Computed values

| Crystal | Space group | System | Method | Remark | Result |
|---|---|---|---|---|---|
| TaRuIrCo | Pmmm, no. 47 | - | HISS+SOC | - | theoretical band gap 0.00 eV |
| L12 CrPd$_{3}$ | - | - | WC | not the ground state | mean density of states in a window of roughly ±0.2 eV centred on E$_{F}$ 1.403 states/eV per atom; mean magnitude of the group velocity on the Fermi surface 2.347 10⁵ m/s; DOS spin polarization near E$_{F}$ 54.14 %; largest on-site spin moment 2.840 Bohr magnetons |
| Sr$_{2}$ScTaO$_{6}$ | R$\bar{3}$, no. 148 | - | PBEsol | doubtful | hole conductivity effective mass (directional harmonic mean) 3.712 m0 |
| ZnSiAs$_{2}$ (zinc silicon arsenide) | R3m, no. 160 | external pressure of 1.5 GPa | PBEsol | - | mean density of states in a window of roughly ±0.2 eV centred on E$_{F}$ 0.148 states/eV per atom |
| B$_{5}$N$_{2}$As$_{3}$ | R3m, no. 160 | - | HSE06 | doubtful | theoretical minimum direct energy gap 0.442 eV |
| Ga2Al2Te3S3 | Cm | - | optB86b-vdW | - | theoretical minimum direct energy gap 1.041 eV |
| TiV$_{2}$Si$_{2}$C$_{5}$ | P3m1, no. 156 | - | PBEsol | - | C$_{33}$ 376.8 GPa; C$_{44}$ 41.43 GPa; isotropic Poisson ratio (VRH) 0.336; isotropic aggregate V$_{P}$ 8.831 km/s; polycrystalline shear wave velocity 4.392 km/s; Debye temperature derived from elastic moduli 656.8 K |
| HfPd$_{2}$Ag | I4/mmm, no. 139 | - | r²SCAN | without LO-TO splitting | ω$_{max}$(Γ) 178 1/cm |